r2SCAN+rVV10 run on orthorhombic Ba2Pd2Sn (space group Immm, no. 71), (010) surface plane finished: γ_surf = 0.79 J m⁻²
r²SCAN run on ZrFe6Ge6 (space group P6/mmm), (10-10) surface finished: γ_surf = 1.49 J m⁻²
r²SCAN run on K2HgSnTe4 (space group I-42m), (301) surface finished: γ_surf = 0.27 J m⁻²
r²SCAN run on orthorhombic ThMnCo4 (space group Cmmm, no. 65), (100) surface plane finished: γ_surf = 1.93 J m⁻²
r²SCAN run on tetragonal K2BaSnTe4 (space group I-42m, no. 121), (110) surface plane finished: γ_surf = 0.24 J m⁻²
r2SCAN+U run on monoclinic Na2MnGeO4 (space group Pc, no. 7), (100) surface plane finished: γ_surf = 0.93 J m⁻²
r2SCAN+rVV10 run on monoclinic Dy4MgS7 (space group Cm, no. 8), (31-1) surface plane finished: γ_surf = 0.83 J m⁻²
r²SCAN run on In3GaP4 (space group P-43m), (110) surface finished: γ_surf = 0.74 J m⁻²
r²SCAN run on cubic Zr3Ni3Sb4 (space group I-43d, no. 220), (110) surface plane, non-spin-polarized (remark: may be polar) finished: γ_surf = 1.44 J m⁻²
r²SCAN run on monoclinic Li4Ca3Ge2N6 (space group C2/m, no. 12), (001) surface plane finished: γ_surf = 1.06 J m⁻²
r²SCAN run on monoclinic Mg2Pd2Ga (space group C2/c, no. 15), (010) surface plane finished: γ_surf = 1.15 J m⁻²
r²SCAN run on monoclinic SbP3O9 (space group Cc, no. 9), (001) surface plane (remark: may be polar) finished: γ_surf = 0.54 J m⁻²
r²SCAN run on monoclinic ordered AgAlTe1.5Se0.5 (space group C2, no. 5), (110) surface plane finished: γ_surf = 0.32 J m⁻²
r2SCAN+rVV10 run on tetragonal AgCuZnSnTe4 (space group I-4, no. 82), (121) surface plane finished: γ_surf = 0.48 J m⁻²
r²SCAN run on Ca5Al6O14 (space group Cmc21), (110) surface finished: γ_surf = 1.29 J m⁻²
r²SCAN run on cubic Co4SnSb12 (space group Im-3, no. 204), (110) surface plane, non-spin-polarized finished: γ_surf = 0.75 J m⁻²
r²SCAN run on TiTa6Nb2 (space group P-3m1), (01-12) surface finished: γ_surf = 2.60 J m⁻²
r²SCAN run on orthorhombic SrSn4 (space group Cmcm, no. 63), (150) surface plane finished: γ_surf = 0.40 J m⁻²
r²SCAN run on Cu3Se2S (space group Cmcm), (130) surface finished: γ_surf = 0.43 J m⁻²
r2SCAN+U run on monoclinic AlMoO3 (space group P21/m, no. 11), (001) surface plane finished: γ_surf = 0.59 J m⁻²
r²SCAN run on fcc yttrium, (100) surface plane finished: γ_surf = 1.00 J m⁻²
r2SCAN+rVV10 run on scheelite-type yttrium vanadate (space group I41/a, no. 88), (211) surface plane finished: γ_surf = 1.25 J m⁻²
r2SCAN+rVV10 run on AuPb2Sn (space group I-42m), (110) surface finished: γ_surf = 0.54 J m⁻²
r2SCAN+rVV10 run on SrS3 (space group Aea2), (100) surface finished: γ_surf = 0.45 J m⁻²
r²SCAN run on orthorhombic DyTiFe5Co6 (space group Imm2, no. 44), (130) surface plane finished: γ_surf = 2.23 J m⁻²
r²SCAN run on tetragonal Mg2GeS4 (space group I-4, no. 82), (001) surface plane (remark: perhaps lowered by a distortion) finished: γ_surf = 0.63 J m⁻²
GGA-PBEsol run on cubic Li2PtIn (space group F-43m, no. 216), (111) surface plane finished: γ_surf = 0.87 J m⁻²
r²SCAN run on tetragonal Ta4MoMn (space group P4/mmm, no. 123), (001) surface plane, non-spin-polarized finished: γ_surf = 3.28 J m⁻²
r2SCAN+rVV10 run on Mg2SnS4 (space group Pnma), (121) surface finished: γ_surf = 0.66 J m⁻²
r2SCAN+rVV10 run on monoclinic RhSbAs (space group P21/c, no. 14), (11-1) surface plane finished: γ_surf = 1.51 J m⁻²
r²SCAN run on monoclinic Y2OS2 (space group P21/c, no. 14), (11-1) surface plane finished: γ_surf = 0.88 J m⁻²
r²SCAN run on Zr3Rh5 (space group Cmcm), (111) surface finished: γ_surf = 1.99 J m⁻²